DFT results

At the DFT (r2SCAN) level, the fluorine interstitial next to magnesium substituting for silicon (Fᵢ–Mg_Si) in 4H-CSi (4H polytype, charge 0, Cs symmetry, local vibrational mode: the 5th highest of 6, mostly of atoms other than the defect's F and Mg, in a phonon gap) shows a share of the mode's kinetic energy (on a C 2.29 Å from the defect's Mg) of 0.70, a share of the mode's kinetic energy (on a Si 2.55 Å from the defect's Mg, the higher in share of 2 such) of 0.05 and a share of the mode's kinetic energy (on a Si 2.55 Å from the defect's Mg, the lower in share of 2 such) of 0.05.